First-principles data

Crystal & Symmetry & Theory & Net moment with spins free to turn [μB per formula unit] \\
\hline
trigonal KCo$_2$ScS$_4$ & P-3m1, #164 & r2SCAN, by a search for non-collinear orders & 0.00 \\
SrMn2AsF3 & I-4m2 & r2SCAN, by a search for non-collinear orders & 0.00 \\
orthorhombic Mn$_2$Ir & Pnma, #62 & r2SCAN, by a search for non-collinear orders & 0.00 \\
hexagonal YMnGa & P-62m, #189 & r2SCAN, by a search for non-collinear orders & 0.00 \\
tetragonal Mn$_7$O$_6$Br$_2$ & P-4m2, #115 & r2SCAN+U, by a search for non-collinear orders & 2.30 \\
tetragonal Ca$_3$Mn$_4$Si$_4$ & I4/mmm, #139 & r2SCAN, by a search for non-collinear orders & 0.00 \\
rhombohedral NaMnInS$_3$ & R3m, #160 & r2SCAN, by a search for non-collinear orders & 0.00 \\
trigonal KY$_2$FeS$_5$ & P3m1, #156 & r2SCAN, by a search for non-collinear orders & 0.00 \\
tetragonal ThMn$_2$GaGe & P4/nmm, #129 & LDA, by a search for non-collinear orders & 0.00 \\
CsCl-type MnZn & - & r2SCAN, by a search for non-collinear orders & 2.29 \\
tetragonal Fe$_2$MnGa & P4/mmm, #123 & r2SCAN, by a search for non-collinear orders & 6.10 \\
trigonal MnI$_2$ & P-3m1, #164 & r2SCAN+U+rVV10, by a search for non-collinear orders & 0.00 \\